Calculated properties

crystal, case, method, remark, result
amorphous InZnO_x (In/Zn = 1/5), "Zn atom (bonded to 5 O at 1.97 to 2.26 Å), defect-free, quenched sample 5", r²SCAN, such values missed their lab check; a learned potential made the glass, quadrupole coupling C_Q of ⁶⁷Zn -18.1 MHz; field-gradient asymmetry η 0.73
TiBr4/Si3H8 thermal ALD of TiSi2 on Si/Ti-terminated C54-TiSi2(131) (a < b < c axes), "doses: 10 Pa for 2 s then 100 Pa for 10 s, with 5 s purges", a mean-field microkinetic model on optB88-vdW//rev-vdW-DF2 (worse than guessing on published processes), "this model missed its lab check; some by-products' volatility is assumed; no growth of TiSi2; that may be false, as this functional puts deposition too far uphill", net Si growth per cycle (100 °C) 0.00 atoms/nm²; net Ti growth per cycle (100 °C) 0.00 atoms/nm²; net Si growth per cycle (200 °C) 0.00 atoms/nm²; net Ti growth per cycle (200 °C) 0.00 atoms/nm²; net Si growth per cycle (300 °C) 0.00 atoms/nm²; net Ti growth per cycle (300 °C) 0.00 atoms/nm²